DFT results

Q: What does DFT-PBEsol give for a (0001)-oriented film of Rh₂Pd₃ (about 11 Å thick ({111} on the underlying cubic axes))?
A: The unit-cell parameter a is 2.716 Å, the nearest-neighbor distance averaged over all atoms is 2.683 Å and the vertical height h between the lowest and highest atoms is 8.835 Å.

Task: estimate the DFT-r2SCAN result for W substituting for Hf in Ca2HfIr3 (P63/mmc) (25% W).
Answer: unit-cell parameter a 5.676 Å, lattice constant c 8.135 Å, average distance from the dopant site to its 6 nearest neighbors 2.590 Å and relative change in volume per atom -1.446 %

Task: estimate the DFT-PBEsol result for a (0001)-oriented film of NbCo₃ (about 14 Å thick).
Answer: unit-cell parameter a 5.092 Å, nearest-neighbor distance averaged over all atoms 2.461 Å and vertical height h between the lowest and highest atoms 12.28 Å

Q: What does DFT-r2SCAN give for the point defect Na(Fe) in α-iron disilicide (12.5% Na)?
A: The unit-cell parameter a is 2.751 Å, the lattice constant c is 5.125 Å, the average distance from the dopant site to its 8 nearest neighbors is 2.538 Å and the relative change in volume per atom is 5.741 %.

Task: estimate the DFT-r2SCAN result for B substituting for Al in Ga3Al2Sb5 (C2) (1 in 8).
Answer: unit-cell parameter a 13.63 Å, b 6.108 Å, lattice constant c 9.642 Å, average distance from the dopant site to its 4 nearest neighbors 2.361 Å and relative change in volume per atom -2.312 %

Q: What does DFT-PBEsol give for ordered ZnS₀.₇₅Te₀.₂₅ (Cm)?
A: The unit-cell parameter a is 6.772 Å, the b is 3.913 Å, the lattice constant c is 13.00 Å, the calculated density is 4.753 g/cc, the nearest-neighbor distance averaged over all atoms is 2.348 Å and the average distance from Te to its 4 nearest neighbors is 2.545 Å.

Task: estimate the DFT-r2SCAN result for Ti₄Hf₃C₃N₄ (I4mm).
Answer: unit-cell parameter a 3.140 Å and lattice constant c 30.78 Å

Q: What does DFT-PBEsol give for MnCu₄ZnAl₂ (P4/mmm)?
A: The unit-cell parameter a is 3.922 Å and the lattice constant c is 6.502 Å.

Task: estimate the DFT-r2SCAN result for the point defect Cd(Li) (6-fold site) in Li₂CrCl₄ (C2/c) (1 in 8) (remark: not the ground state).
Answer: unit-cell parameter a 10.26 Å, b 10.28 Å, lattice constant c 7.521 Å, average distance from the dopant site to its 6 nearest neighbors 2.633 Å and relative change in volume per atom 2.896 %

Q: What does DFT-r2SCAN give for the point defect Ge(Sb) (site 1 of 4) in In₂Al₅Sb₇ (Imm2) (1 in 14)?
A: The unit-cell parameter a is 4.406 Å, the b is 31.00 Å, the lattice constant c is 6.252 Å, the average distance from the dopant site to its 4 nearest neighbors is 2.546 Å and the relative change in volume per atom is -1.481 %.

Q: What does DFT-r2SCAN give for Mn₂Co₃Si (Cmmm)?
A: The unit-cell parameter a is 3.974 Å, the b is 11.98 Å, the lattice constant c is 5.628 Å, the calculated density is 7.801 g/cc, the nearest-neighbor distance averaged over all atoms is 2.406 Å and the average distance from Si to its 8 nearest neighbors is 2.398 Å.

Q: What does DFT-r2SCAN give for the point defect Na(Ti) in baddeleyite-type titania (P2₁/c) (1 in 8)?
A: The unit-cell parameter a is 4.929 Å, the b is 4.896 Å, the lattice constant c is 5.228 Å, the average distance from the dopant site to its 7 nearest neighbors is 2.412 Å and the relative change in volume per atom is 7.705 %.